Ir(acac)(CO)$_{2}$ on H-covered Ir(211) at 5.5 H per nm², 1.82 nm² cell, acac: acetylacetonate by rev-vdW-DF2 (remark: an adsorbed state may be short-lived) -> longest Ir-C bond length within the adsorbate 2.13 Å